Task: estimate the r2SCAN+rVV10 result for a full inhibitor layer of benzenethiol (bound by PhSH → C6H5S* + ½ H2) on clean tungsten (110) surface (1.48 nm² supercell, coverage of 2.0 molecules/nm²).
Answer: ⟨d(S–W)⟩ for bonds to the surface 2.51 angstrom, ⟨d(C–W)⟩ for bonds to the surface 2.45 angstrom, average Bader charge on each molecule's largest adsorbed fragment -1.78 e and dipole moment change per cell with respect to the uninhibited surface (positive end outward = positive) 1.18 e Å